Zr2Ni3AgAl2 (space group P3m1) by r2SCAN => n(Al 3p) per atom summed over filled states 2.6, band center ε_3p − EF of occupied Al states -2.91 eV
ZnSbBO5 (space group C2/c) by r2SCAN => energy above the convex hull 87 meV per atom, cohesive energy 4.90 eV per atom, ρ 5.63 g/cm3, formation energy E_f calculated with spin–orbit coupling (SOC) -1.840 eV per atom
CoMnZrHf (space group #99) by r2SCAN => magnetic moment per atom 0.0 μB/atom
AgIrZr4 (space group #123) by r2SCAN => perceptual lightness L* 81, a* coordinate in CIELAB color space 1, color parameter b* 0.00, C*ab 1
AlGaPtSc (space group #36) by r2SCAN => real part of the dielectric function at 633 nm -2.1, Im(ε) at 633 nm 21
Ca8Mg2Rh (space group C2/m) by r2SCAN => abs. cross section per particle volume (small sphere in water, 400–700 nm) 53 μm²/μm³, abs. cross section per particle volume (small sphere in water, 700–1350 nm) 6.2 μm²/μm³
In12RuLa4 (space group #229) by r2SCAN => Fermi-level density of states 0.60 per eV per atom
BiInPt2Zr2 (space group #122) by r2SCAN => n(Zr 4d) per atom summed over filled states 2.9, centroid of the occupied Zr 4d PDOS (E_VBM = 0) -2.17 eV, n(Pt 5d) per atom summed over filled states 8.9, centroid of the occupied Pt 5d PDOS (E_VBM = 0) -3.77 eV, n(In 5s) per atom summed over filled states 1.2, centroid of the occupied In 5s PDOS (E_VBM = 0) -5.79 eV